compound; symmetry; system; functional; result
BeCdMg2S4; R3m; -; DFT (PBEsol); E_form -1.06 eV per atom
Bi2In4PSb; I-4; -; hybrid DFT (HSE06); enthalpy of mixing ΔH_mix from the I-42d end members In2SbBi and In2PBi 7.475 meV/atom
In2MgS3Se; P1; ε = +3.6% along [100], all other strain components zero; DFT (r2SCAN); calculated band gap Eg 2.18 eV
D022 TaPd3; I4/mmm; +1.2% uniaxial strain along [100]; DFT (r2SCAN); "N(E) within ~0.2 eV of EF 0.341 states/eV per atom; average Fermi velocity 5.569 10⁵ m/s; strain energy per atom 1.087 meV/atom; longitudinal stress in uniaxial tension (+) or compression (−) 1.867 GPa"
La2NaO4S2Ta; P1; -; DFT (r2SCAN); V/N 18.2 Å³/atom
AlIn2Sc; P4/mmm; -; optB88-vdW; N(E) within ~0.2 eV of EF 0.490 states/eV per atom
F6Rb3Rh; R-3; -; DFT-LDA; static relative permittivity 5.6
Pt3STe4Se; R3; -; rVV10; E_form -0.34 eV per atom
LaYMo2B2N2; P4mm; -; DFT-LDA; N(E) within ~0.2 eV of EF 0.237 states/eV per atom
SnTa; Cmmm; -; rev-vdW-DF2; N(E) within ~0.4 eV of EF 0.552 states/eV per atom
BeCd3TeSe3; R3m; -; DFT (r2SCAN); V/N 26.9 Å³/atom
Co3Ga4Mn; P4/mmm; ε = +3% along [001], all other strain components zero; DFT (PBEsol); "N(E) within ~0.2 eV of EF 0.426 states/eV per atom; spin polarization near the Fermi level -7.12 %; maximum spin magnetic moment on a single atom 2.540 μ_B; strain energy per atom 6.156 meV/atom; longitudinal stress in uniaxial tension (+) or compression (−) 5.475 GPa"